r2SCAN meta-GGA predicts that Al$_3$Co$_{14}$Pr$_2$(01$\bar{1}$1) (space group R$\bar{3}$m) has a surface energy of 1.8 J/m².
r2SCAN+rVV10 predicts that ZnBa$_2$N$_2$(110) (space group I4/mmm) has a surface energy of 0.6 J/m².
r2SCAN meta-GGA gives MnV$_3$Ta$_2$(11$\bar{2}$0) (space group R$\bar{3}$m) (no spin) a surface energy of 3.4 J/m².
r2SCAN+rVV10 gives TiCaO$_3$(01$\bar{1}$2) (space group R$\bar{3}$) a surface energy of 1.1 J/m².
r2SCAN meta-GGA predicts that Ti$_7$ZrLa$_8$Sb$_8$O$_{48}$(0001) (space group P312) has a surface energy of 1.2 J/m².
r2SCAN meta-GGA predicts that the (20-21) surface of D019 MoRh3 (space group P63/mmc) has a surface energy of 2.7 J/m².
r2SCAN meta-GGA gives the (116) surface of CaMg3Zn12Te16 (space group I-4m2) a surface energy of 0.5 J/m².
r2SCAN meta-GGA predicts that Mg$_4$Cu$_8$Ge$_4$AsTe$_{15}$(101) (space group Cm) has a surface energy of 0.4 J/m².